Calculated properties

hybrid DFT (HSE06) run on α-Al2O3 [R-3c], C on O's site next to Y on Al's site, charge +1, spin 1/2, about C1 symmetry, nucleus: Al with 6 O at 1.84 to 1.97 Å, 2.88 Å from the atom with the most spin (remark: a lower, rearranged state exists) finished: quadrupole coupling constant C_Q(²⁷Al) = 4.36 MHz, EFG asymmetry (V_xx − V_yy)/V_zz = 0.76, Voronoi spin population of the atom = 0.006 electrons, local s-channel spin population (PAW-sphere projection) = 0.002 electrons, PAW-sphere p spin population of the atom = 0.003 electrons, d-orbital spin population in the atom's PAW sphere = 0.001 electrons
r2SCAN on HSE06 geometries run on wurtzite AlN, Ge-Hf pair (Ge_Al–Hf_Al), charge +1, spin 1/2, about C1 symmetry, nucleus: Al with 4 N at 1.88 to 1.89 Å, 3.16 Å from the atom with the most spin (remark: this charge is never the stable one) finished: quadrupole coupling constant C_Q(²⁷Al) = 1.96 MHz, Voronoi spin population of the atom = 0.012 electrons